Task: estimate the ωB97M-V/SMD//B3LYP-D4 result for the second transition state in the aqueous cleavage of the Ga-O bond of Ga(OH)2(H2O)-OIn(OH)2(H2O) (a cluster model of an oxide of In, Ga, Zn or Sn, such as IGZO or ITO) by F⁻ (3 further explicit waters, etchant at 1 mol/L, a path on which the metal first binds the new group; at this point: Ga-O breaks).
Answer: Wiberg bond index of the Ga–O bond to the leaving group 0.12, IAO charge on the central Ga atom 1.33 e and IAO charge on the leaving O -0.88 e

Task: estimate the rev-vdW-DF2//r2SCAN+rVV10 result for atomic F on OH-terminated amorphous Al₂O₃ (7.2 OH nm⁻²) (0.90/nm² coverage) (remark: not checked against measurements; one small patch, and a learned potential made the glass; the surface is metastable, as it has a lower form; a bond of the surface opens).
Answer: electronic adsorption energy ΔE_ads, exothermic negative -2.76 eV and adsorption energy per half F₂ molecule consumed, free F₂ as reference -1.58 eV

Task: estimate the rev-vdW-DF2 with HSE06 band edges result for interstitial Cu in cubic dysprosium sesquioxide (using elemental reference phases for the atomic chemical potentials) (remark: a lower state may be missing; the guest's 4f shell is frozen; not checked against measurements).
Answer: energy of defect formation with the Fermi level at the gap centre 2.16 eV and ground-state defect charge for E_F − E_V = E_g/2 1 e

Q: What does r2SCAN+rVV10//rev-vdW-DF2 give for the dissociation of adsorbed CH₃NHC into adsorbed CH₃NC and H on Ru(0001) (remark: not checked against measurements)?
A: The ΔE of reaction with adsorbates at infinite separation is 0.13 eV.

Task: estimate the r2SCAN+rVV10 result for hafnium-doped wurtzite Al₀.₆₇Sc₀.₃₃N (12.5% of the cation sites) with 4.17% compensating cation vacancies (σ = 0, single SQS configuration, Al₂₄Sc₁₆Hf₆N₄₈) (remark: not checked against measurements).
Answer: lattice parameter a 3.386 Å and unit-cell dimension along the c axis 4.786 Å

Q: What does r2SCAN+rVV10 give for a 2-atom W cluster on bare tetragonal W2N(001), of the β-Mo2N type (lowest form found, unreacted with the surface) (remark: this method missed its lab check; rests on an intact structure that is metastable against reacting with the surface; the slab's magnetism may be an artefact; the surface is metastable, as it has a lower form)?
A: The −E_form per atom of the adsorbed cluster, relative to isolated adatoms (positive = stable) is 0.33 eV, the ΔE for detaching one adatom to infinite separation on the surface is 0.66 eV, the ΔE per atom relative to bulk metal is 2.22 eV and the E_b/n relative to isolated gas-phase atoms (positive = bound) is 6.13 eV.

Task: estimate the ωB97X-D3(BJ) result for the reactant complex (RC) for the ligand-exchange reaction MoBr₄ + AlH(CH₃)₂ → MoHBr₃ + Al(CH₃)₂Br in the gas phase (triplet state).
Answer: interatomic distance R(Mo-Br) for the bond cleaved during the reaction 2.46 Å, Mayer bond index of the Mo-Br bond that the reaction cleaves 0.86, interatomic distance R(Al-H) for the bond cleaved during the reaction 1.58 Å, Mayer bond index of the Al-H bond that the reaction cleaves 0.97, r(Mo–H) for the bond made in the reaction 3.59 Å and Mayer bond order of the Mo–H bond formed in the reaction 0.00

Task: estimate the r²SCAN result for an O atom (bonded to 1 In, 1 Ga and 1 Zn at 1.84 to 2.17 Å) in amorphous mixed oxide of indium, gallium and zinc in the atomic proportions 2:1:2 (quenched structure 1, no defects) (remark: such values missed their lab check; a learned potential made the glass).
Answer: C_Q (e²qQ/h) of ¹⁷O 3.56 MHz and quadrupolar asymmetry parameter η_Q 0.42